{"formula": "non-crystalline MoO3 bearing 4.1 surface OH per nm² as a stand-in for the native oxide of Mo metal in comparison with non-crystalline HfO2 bearing 6.7 surface OH per nm²", "case": "initial uptake of MoO2Cl2 after the inhibitor butylphosphonic acid (100 Pa; a layer with a one-molecule gap in each cell wherever it stays), precursor at 10 Pa", "xc": "transition-state theory on r2SCAN+rVV10 (no better than guessing on published processes)", "remark": "this method missed its lab check on sticking probabilities; first steps on ideal surfaces, not a film's selectivity; one patch of a glass that a learned potential made; the limits are for a further step that takes 1 s or no time; this approach missed its lab check on selectivity; uptake on HfO2 is rough; uptake on oxidised Mo is rough", "log₁₀ of uptake rate on oxidized Mo over HfO2 (lower limit, 250 °C)": -3.2, "log₁₀ of uptake rate on oxidized Mo over HfO2 (lower limit, 400 °C)": -3.4, "log₁₀ of uptake rate on oxidized Mo over HfO2 (lower limit, 550 °C)": -3.1, "upper limit of the base-10 logarithm of the uptake rate on oxidised molybdenum relative to HfO2 at 250 °C": -0.5, "upper limit of the base-10 logarithm of the uptake rate on oxidised molybdenum relative to HfO2 at 400 °C": -0.3, "upper limit of the base-10 logarithm of the uptake rate on oxidised molybdenum relative to HfO2 at 550 °C": -0.3}